Calculated properties

When a free-standing (111) film of 5 cation layers cut from cubic P-43m HfO2 (with 2 × (O replaced by NH) on each face per 44 Å² cell) is calculated with r²SCAN+rVV10 (remark: not checked against measurements; the film left that phase as it relaxed, and what it became depends on the search; sensitive to the arrangement of H), the interlayer spacing between cation layers 1 and 2 (numbered from the surface with the higher vacuum level) is 2.917 Å, the interlayer spacing between cation layers 2 and 3 (numbered from the surface with the higher vacuum level) is 2.978 Å, the interlayer spacing between cation layers 3 and 4 (numbered from the surface with the higher vacuum level) is 2.970 Å and the interlayer spacing between cation layers 4 and 5 (numbered from the surface with the higher vacuum level) is 2.967 Å. We ran ωB97M-V//ωB97X-D3(BJ) on the gas-phase dissociative ionization e⁻ + WOCl4(OMe2) → WOCl3(OMe2)⁺ + Cl + 2 e⁻ (remark: not checked against measurements) and found that its 0 K thermochemical threshold energy is 10.24 eV. When a surface Al atom (bonded to 6 Al, and to Cl and Zr of the adsorbate; 0.3 Å above the adsorbate-free surface's top heavy atom; one of 2 alike) beside intact adsorbed ZrCl4 on bare (111)-oriented aluminum surface (adsorbate coverage of 0.91 per nm²) is calculated with r²SCAN ΔSCF on r²SCAN+rVV10 geometries (remark: its lab check passed, but had no case like this), the Al 2p3/2 BE (vs. EF, one-point calibration to experiment) is 73.13 eV, the Al 2p3/2 core-level shift with respect to the substrate line is 0.48 eV, the Al 2p3/2 CLS in the initial-state approximation, relative to the substrate peak is 0.46 eV and the final-state contribution to the Al 2p3/2 core-level shift relative to the substrate peak is 0.02 eV. When the aqueous cleavage of the Zn-O bond of Zn(OH)(H2O)2-OZn(OH)(H2O)2 (a cluster model of an oxide of In, Ga, Zn or Sn, such as IGZO or ITO) by acid hydrolysis with H3O⁺ (1 M etchant, +3 explicit H2O, hydrolytic cleavage) is calculated with ωB97M-V/SMD//B3LYP-D4 (remark: this method missed its lab check; includes the metal's uptake of water; the metal may hold too few waters; forms with a further bridge, which can be much lower, were left out), the Eel(TS) − ΣE_el(isolated reactants) for Zn–O cleavage is -99.6 kJ/mol and the product complex (PC) electronic energy relative to infinitely separated reactants is -115.1 kJ/mol. When one Bi atom on free-standing pristine monolayer InSe (where it lands) is calculated with r²SCAN+rVV10, the electrons lost by Bi according to Bader charge analysis is 0.11 e, the Hirshfeld spin population of Bi, N↑ − N↓ is 2.56 μB, the net spin magnetization is 3 μB and the shortest Bi–Se interatomic distance is 3.61 Å. When the gas-phase ion-pair formation e⁻ + Mo(NtBu)2Cl2 → Mo(NtBu)Cl2⁻ + NtBu⁺ (rearranged) + e⁻ is calculated with B2GP-PLYP-D3(BJ)//ωB97X-D3(BJ) (remark: not checked against measurements; a ground state's spin is unsure), the 0 K thermochemical threshold energy is 9.60 eV. When the reaction SiClCH3* → CH3* + SiCl* on Si-terminated CoSi2(111) is calculated with harmonic transition-state theory on optB88-vdW//rev-vdW-DF2 (remark: the same calculation in rev-vdW-DF2 missed its lab check on barriers), the decadic logarithm of the forward rate coefficient in s⁻¹ at 200 °C is -2.0, the decadic logarithm of the forward rate coefficient in s⁻¹ at 300 °C is 0.6, the decadic logarithm of the forward rate coefficient in s⁻¹ at 400 °C is 2.4 and the log10 of the reverse reaction rate per site in s⁻¹ at unit coverages and 300 °C is 3.2. We ran RPBE on rescaled r²SCAN geometries on B bound to the Ru vacancy in RuAl (space group Pm-3m, no. 221) (B next to 7 Ru and 1 Al, one Al atom moved from its own site to a site of Ru, including the vacancy's formation, B taken from α-rhombohedral B, removed Ru referred to the pure element) (remark: not checked against measurements) and found that its dissolution energy neglecting zero-point vibrations is 1.83 eV. We ran transition-state theory with Eckart tunneling on ωB97M-V//ωB97X-D3(BJ) on the gas-phase reaction Ru(cyclo[CHCHCHCHN])(EtCp) + Si(OH)(OSiH3)3 → Ru(EtCp)(OH) + Si(OSiH3)3(cyclo[NCHCHCHCH]) (second reactant: a molecular model of a lone silanol; surface modeled: silica) (remark: not checked against measurements; in ωB97M-V at 300 °C it's limited by the products' separation, so only an upper bound) and found that its decadic logarithm of the fraction of reactive collisions in the infinite-pressure limit at 100 °C is -30.0, its decadic logarithm of the fraction of reactive collisions in the infinite-pressure limit at 200 °C is -23.5, its decadic logarithm of the fraction of reactive collisions in the infinite-pressure limit at 300 °C is -19.4 and its decadic logarithm of the fraction of reactive collisions in the infinite-pressure limit at 400 °C is -16.4. When the reaction BHOH* → BH* + OH* on W(110) is calculated with harmonic transition-state theory on optB88-vdW//rev-vdW-DF2 (remark: the same calculation in rev-vdW-DF2 missed its lab check on barriers), the decadic logarithm of the forward rate coefficient in s⁻¹ at 200 °C is 3.2, the decadic logarithm of the forward rate coefficient in s⁻¹ at 300 °C is 4.8, the decadic logarithm of the forward rate coefficient in s⁻¹ at 400 °C is 6.0 and the log10 of the reverse reaction rate per site in s⁻¹ at unit coverages and 300 °C is 3.8. When the reaction O-H* + Sn(NMe2)4 → O-Sn(NMe2)3* + HNMe2 (first ligand exchange) on OH-covered wurtzite ZnO(0001) with 5.6 bridging OH groups per nm² (surface supercell of 1.08 nm²) is calculated with r²SCAN+rVV10 (remark: the polar slab has an unscreened field), the transition-state interatomic distance of the H–N bond made in the reaction is 1.34 Å, the transition-state interatomic distance of the Sn–O bond made in the reaction is 2.08 Å, the transition-state interatomic distance of the O–H bond broken in the reaction is 1.19 Å, the transition-state interatomic distance of the Sn–N bond broken in the reaction is 2.27 Å and the lower-bound estimate of the transition structure's imaginary frequency is 1024 cm-1. We ran r²SCAN+rVV10 on wurtzite AlN with Ca on 8.33% of the cation sites and Si on 8.33% of the cation sites ((0001) film at +1% biaxial strain, one quasi-random Al40Ca4Si4N48 cell, single domain) (remark: this method missed its lab check) and found that its piezoelectric modulus d33,f of a laterally clamped film along the surface normal is 5.55 pm/V. When a surface Cu atom (bonded to 9 Cu, and to Sn of the adsorbate; level with the adsorbate-free surface's top heavy atom; one of 2 alike) beside reacted SnCl4 (split into Cl2Sn (on Cu) and 2 × Cl (on Cu)) on bare (111)-oriented copper surface (adsorbate coverage of 1.14 per nm²) is calculated with r²SCAN on r²SCAN+rVV10 geometries (remark: other products may be lower), the ground-state Bader charge of Cu is -0.05 e and the Cu Bader charge (core-hole state, incl. hole charge) is 0.45 e. We ran r2SCAN on Mg at the coincidence interface of Rh(111) with O-terminated α-quartz SiO2(0001) (one solute atom per 0.81 nm², matched at 13:4 surface cells, rotated by 13.9°, SiO2 strained by -1.5% and -1.5%) (remark: not checked against measurements; an idealized interface, with no sites tried inside the SiO2; a lower, rearranged form isn't counted) and found that its minimum segregation energy over all sites, relative to a substitutional site in bulk Rh (negative if bound) is -2.60 eV. We ran HSE06 on a threefold-coordinated Ga atom with one dangling bond and three N neighbours, near the interface between SiO2 and the polar faces of GaN (0.7 Å into the GaN from interface 1, the Ga face, (0001), of GaN against SiO2, total charge 0, reaction: among the atoms of Ga• + HCl, a step that breaks O-H and forms Ga-Cl) (remark: one path at one site in one model; a more direct path may be much lower; an end point may not be fully relaxed; not checked against measurements) and found that its apparent reaction barrier measured from the isolated neutral dangling bond and gaseous HCl is 0.86 eV. We ran rev-vdW-DF2 on Mo(cyclo[CCHCHCHCH]) adsorbed on Si-terminated tetragonal MoSi2(112) and found that its nearest surface Si distance from adsorbate Mo is 2.51 Å, its shortest adsorbate-surface Mo-Mo bond length is 3.23 Å, its nearest surface Si distance from adsorbate C is 1.90 Å, its longest molybdenum-carbon bond length in the adsorbate is 2.38 Å and its longest C–C bond in the adsorbed species is 1.46 Å. When the reaction RuO4 → RuO3* + O* at a full inhibitor layer of methanesulfonic acid (bound by MeSO3H → CH3SO3* + ½ H2; 5.7 per nm²), less one molecule per cell, on Ru (0001), bare (cell footprint 1.57 nm², gas pressure set to 10 Pa) is calculated with transition-state theory on optB88-vdW//r²SCAN+rVV10 (remark: not checked against measurements; from a constrained structure, not a true saddle; its electronic state is in doubt; the inhibitors move aside, over an unknown barrier; with estimated vibrations), the Arrhenius activation energy of the reaction from the adsorbed state at 250 °C is 0.86 eV, the log10(k/s⁻¹) from the adsorbed state at 250 °C is 4.9, the decadic logarithm of the reverse reaction rate constant, k in s⁻¹, at 250 °C is 4.3 and the log10 of the site-normalized forward reaction rate in s⁻¹ at 250 °C, treating the reaction as irreversible is 4.2. We ran r²SCAN+rVV10 on the reaction Al(CH3)3(g) → Al(CH3)2* + CH3* (dissociative adsorption; Al(CH3)2 goes to the As atom and CH3 to the Ga atom) at a threefold atom at the trench's edge and the dimer atom that it bears (bare Ga and bare As) on clean β2(2×4) reconstruction of GaAs(001) (surface supercell of 2.55 nm²) (remark: this method missed its lab check on barriers; no saddle was found; the barrier from the intact adsorbed state is unknown) and found that its E_act, measured from the start of the reaction coordinate is 0.00 eV. We ran ωB97M-V/SMD//B3LYP-D4 on the second transition state in the aqueous cleavage of the Si-N bond of Si(NH2)2F-NHSiH3 (a cluster model of silicon nitride) by F⁻ (6 further explicit waters, etchant at 1 mol/L, associative path; at this point: 2 H transfers) and found that its Si-N Wiberg bond order (bond to the leaving group) is 0.69, its IAO-derived charge of the silicon center is 1.78 e and its intrinsic atomic orbital (IAO) charge of the departing nitrogen is -1.16 e. We ran harmonic transition-state theory on r²SCAN+rVV10//rev-vdW-DF2 on the reaction Rh(C2H4)2(Cp)* + O* → Rh(cyclo[CCHCHCHCH])(C2H4)2* + OH* on Rh(111) (remark: the same calculation in rev-vdW-DF2 missed its lab check on barriers; the slab's lower magnetic state isn't used) and found that its log10 k_fwd (s⁻¹ per site, unit coverages) at 200 °C is 1.4, its log10 k_fwd (s⁻¹ per site, unit coverages) at 300 °C is 3.5, its log10 k_fwd (s⁻¹ per site, unit coverages) at 400 °C is 5.0 and its log10 of the reverse reaction rate per site in s⁻¹ at unit coverages and 300 °C is -11.3. We ran r²SCAN + Landauer transport on the Al-terminated θ-CuAl2(110) / C54 TiSi2(001) junction (listed from the bottom up, strained by up to 1.4%, each crystal's close-packed rows turned from the last one's by 1°, with a the shortest axis and c the longest) (remark: this method missed its lab check on sharp joins of pure metals; an idealized interface; may not be converged; a lower structure may exist) and found that its resistance-area product is 3.89 fΩ m², its mean probability of reflection for electrons arriving from the underlying CuAl2 is 79.2 %, its average reflection probability of electrons arriving from the overlying TiSi2 is 65.0 % and its area-normalized Landauer conductance is 0.1851 ×10¹⁵ S/m². We ran scalar-relativistic Hartree-Fock on an isolated system of one neutral fluorine atom and one neutral tin atom (lowest state found, impact parameter b = 0, vs. Ecm) (remark: not checked against measurements) and found that its distance of closest approach at 1 eV is 1.522 Å, its distance of closest approach at 3 eV is 1.467 Å, its distance of closest approach at 10 eV is 1.343 Å, its distance of closest approach at 30 eV is 1.176 Å, its distance of closest approach at 100 eV is 0.941 Å and its distance of closest approach at 300 eV is 0.701 Å. We ran ωB97M-V/C-PCM//B3LYP-D4 on the aqueous-phase reaction between Si(OH)(CH3)(SiH3)2 and HF forming SiF(OH)(CH3)(SiH3) and SiH4 (1 mol dm⁻³ in pure water, undissociated forms, no explicit solvent) (remark: checked against only a few measurements) and found that its ΔG_rxn at 25 °C is -156.3 kJ/mol. We ran ωB97M-V//r²SCAN+rVV10 on HCHO/Si(100)-(2×1)-H (one H bonded to each dimer atom) (coverage 0.85 per nm², reacted: CH3O (with H from the surface, on Si)) (remark: not checked against measurements; other products may be lower) and found that its reaction energy for chemisorption from the gas, with reaction at the surface (negative = exothermic) is -2.03 eV.